## La2Ir2Al3 (C2/m, No. 12)
DFT-LDA results
D(E) averaged from about 0.4 eV below to about 0.4 eV above E_F: 0.629 states/eV per atom

## TaNb2Fe8Al (P3m1, No. 156), Cu replacing Fe (site 2 of 4), 1 of 24 replaced
r2SCAN meta-GGA results
D(E) averaged from about 0.4 eV below to about 0.4 eV above E_F: 0.775 states/eV per atom
spin polarisation of the electronic states near the Fermi level: 14.98 %
M_tot per cell: 44.25 μB
maximum local spin moment: 2.498 μB

## LaRhGe2 (0 0 1) (Cmcm, No. 63), 6.5 Å thick film
DFT (PBEsol) results
D(E) averaged from about 0.2 eV below to about 0.2 eV above E_F: 0.591 states/eV per atom

## ilmenite CdSnO3 (R-3), Zn substituting for Cd, 1 in 8
r2SCAN meta-GGA results
cell length a: 5.472 Å
c lattice constant: 14.95 Å
average nearest-neighbor distance at the 6-coordinate dopant site: 2.265 Å
atomic volume change ΔΩ/Ω_0: -1.448 %